crystal & space group & case & theory & remark & result \\
\hline
Si2N2O & Cmc2_1, no. 36 & sinoite-type, c < b < a setting, (001)[010] shear, all other stress components relaxed & HSE06 on r²SCAN geometries & on a coarse k-mesh that may miss the band edges & E_g at the highest stress reached with r2SCAN 4.43 eV \\
a-GaZnO (Ga:Zn = 1:2) & - & Ga atom (neighbours O at 1.81, 1.88 and 1.90 Å; nearest metal Zn at 2.55 Å; 2.13 Å from the defect) with the most spin in its sphere at an O vacancy holding one H (charge 0; as H on metal; the missing O was bonded to 2 Ga and 1 Zn; nearest metals Zn at 1.6 Å, Ga at 1.9 Å, Ga at 2.1 Å, Zn at 3.1 Å and Zn at 3.5 Å) & LAK on r²SCAN geometries & not checked against measurements; a learned potential made the glass; the isotropic part lacks core polarization; this form is never the stable one in HSE06 & Ga-69 isotropic HFCC 2136 MHz; principal hyperfine parameter A_ii(⁶⁹Ga), smallest by absolute value 2046 MHz; ⁶⁹Ga hyperfine principal value (intermediate in magnitude) 2054 MHz; gallium-69 principal hyperfine parameter A of largest magnitude 2308 MHz \\
rock-salt MgO & - & Li–Li defect pair (LiMg–LiMg), charge 0, spin 1, about D2h symmetry, nucleus: O with 6 Mg at 2.10 to 2.17 Å, 2.77 Å from the atom with the most spin, mean of 2 alike & r²SCAN on HSE06 geometries & HSE06, which gave the structure, may spread the hole too far; in a test radical the isotropic part was over 25% off the all-electron value & a_iso(¹⁷O) -9.13 MHz; axial component of the ¹⁷O hyperfine tensor, (A∥ − A_iso)/2 -10.1 MHz \\
melt-quenched amorphous InGaZnO4 (quench rate 3 K/ps) & - & O atom (neighbours Ga at 1.87 Å (which has 4 O), Ga at 1.95 Å (6 O), In at 2.07 Å (5 O)), pristine structure from quench run 5, 1 eV line broadening, absolute energy scale set by the measured peak of ZnO & r²SCAN with a full core hole & such values missed their lab check; a learned potential made the glass & X-ray absorption onset E_onset at the O K edge (0.25 Mb criterion) 532.17 eV; E_centroid (O K-edge XAS, 528–548 eV) 538.67 eV; position of the 1st of 4 absorption peaks at the O K edge 535.1 eV; hν at the 2nd of 4 O K-edge absorption maxima 537.1 eV; photon energy at the 3rd of 4 O K-edge absorption maxima 540.2 eV; O K-edge XANES peak energy (peak 4 of 4) 547.1 eV \\
amorphous Ga-Zn oxide (Ga:Zn = 2:1) & - & O atom (bonded to 1 Ga and 3 Zn; 3.44 Å from the defect) at interstitial H (charge -1; as a hydroxyl; nearest metals Ga at 2.4 Å, Zn at 2.5 Å, Zn at 3.1 Å, Ga at 3.1 Å and Zn at 3.2 Å) & DFT-r2SCAN & not checked against measurements; a learned potential made the glass; it may ionize in a larger cell; metals trap two of the electrons; without the cell's charged background, about 0.2 eV higher per unit of positive charge; with the core hole its sign may differ & initial-state O 1s core-level shift (CLS) from the mean O binding energy in the defect-free film -0.05 eV; change in the atom's initial-state O 1s binding energy on introducing the defect -0.24 eV \\
amorphous SiO2 terminated by -OSi(CH₃)₃ at 2.1 nm⁻² and -OH at 2.1 nm⁻² & - & etch step (*O)3Si(OH) + HF(g) + NH3(g) → (*O)2SiF(OH) + *OH + NH3(g) (HF breaking the Si-O back bond, with NH3 as the proton's relay), at the silicon atom originally bound to oxygen at 1.60, 1.61, 1.62 and 1.65 Å, with the 1.61 Å bond being cleaved, 1.45 nm² slab model & HSE06-D3(BJ)//r²SCAN+rVV10 & not checked against measurements; one patch of a glass that a learned potential made; one site of one small amorphous model & E(separated products) − E(separated reactants) 0.86 eV; net energy change from separated reactants to separated products at the best site located -0.87 eV; relative energy of the adsorbed product state (separated reactants = 0) 0.27 eV \\
first transition state in the aqueous cleavage of the Si-F bond of Si(OH)3-F by water & - & 2 further explicit waters, in pure water, associative path; at this point: Si-O forms & B3LYP-D4/C-PCM & - & Si–F(leaving group) distance 1.645 Å; absolute value of the imaginary frequency 150 cm⁻¹; Si-O distance (forming bond) 2.257 Å; ∠(forming bond, bond to LG) 179 ° \\
zinc-blende ZnSe & - & Cu-on-Zn substitution (CuZn), lowest-energy configuration for each charge state & DFT-r2SCAN & not checked against measurements & relaxation volume in charge state -1 with the Fermi level at the valence band maximum -5.4 Å³; ΔV_rel (q = -1, E_F = E_C) -15.9 Å³; strain derivative of the defect formation energy, dE_f/dε, for biaxial tension in the (001) plane, q = -1, E_F at the VBM 18 meV/%; formation energy change per unit tensile strain under [110] uniaxial stress, q = -1, E_F at the valence band maximum 9 meV/% \\
perovskite-phase SrTiO3 with Ba occupying 4 of the Sr sites in 8 formula units & - & one quasi-random cell, (110) film at 0% biaxial strain, space group Cc, pseudocubic axes a ≤ b & DFT (LDA) & the same calculation in r2SCAN+rVV10 missed its lab check; for one orientation of the dopants; the cell is polar, so this may be a frozen ferroelectric's response; r2SCAN+rVV10 missed a lab check of how strain shifts anatase's soft mode; omits the quantum motion that keeps real SrTiO3 non-polar & wavenumber of the soft transverse optical phonon polarised along a 83 cm⁻¹; soft TO mode frequency for E ∥ b 83 cm⁻¹; soft-mode wavenumber along c 83 cm⁻¹; fractional soft-mode contribution to ε_ion along a 0.13; fractional soft-mode contribution to ε_ion along b 0.13; relative contribution of the soft mode to the lattice dielectric constant along c 0.54 \\
polar o-phase (Pca21) ZrO2 (100) film with 6 layers of metal ions and vacuum on both sides & - & polar axis along c, 1×2 cell, no passivation, 2 Zr replaced by Sc with 1 vacant O site(s) per 51 Å² cell, dopants in the middle layers & one-shot HSE06 on r²SCAN+rVV10 orbitals and geometries & not checked against measurements; the k-mesh can miss a band edge & ionisation potential referenced to the higher of the two faces' vacuum levels 8.36 eV; ionisation energy on the lower-vacuum-level side 8.15 eV; electron affinity (E_vac − E_C), higher-E_vac face 3.31 eV; electron affinity of the surface with the lower vacuum level 3.11 eV; theoretical E_gap (counting any surface states) 5.05 eV \\
an extra O atom in amorphous Ru50Ti50 & - & in one cell, at the highest saddle of the easiest endless path, with nearby atoms Ti 1.91, Ti 1.96, Ti 2.04, Ru 2.13 Å away, without zero-point energy & PBEsol on rescaled r²SCAN geometries & not checked against measurements; for H in metallic glasses such barriers are mostly above the measured ones; a learned potential made the glass & E_a,perm (per atom, vs. triplet O2 gas) -2.85 eV; diffusion activation energy E_D 1.52 eV \\
amorphous phase of In-Ga-Zn-O with 1:1:2 cation stoichiometry & - & O atom (neighbours Ga at 1.83 Å (which has 4 O), Zn at 1.92 Å (4 O), Zn at 1.92 Å (4 O); 3.45 Å from the defect) at an O vacancy (charge +2; the missing O was bonded to 4 Zn; nearest metals Zn at 2.2 Å, Zn at 2.5 Å, Zn at 2.6 Å, Ga at 3.3 Å and Ga at 3.6 Å), convolved with a 1 eV broadening function, energies calibrated on the observed peak of ZnO & r²SCAN with a full core hole & such values missed their lab check; a learned potential made the glass & X-ray absorption onset E_onset at the O K edge (0.25 Mb criterion) 532.18 eV; E_centroid (O K-edge XAS, 528–548 eV) 538.66 eV; position of the 1st of 2 absorption peaks at the O K edge 534.9 eV; hν at the 2nd of 2 O K-edge absorption maxima 547.0 eV \\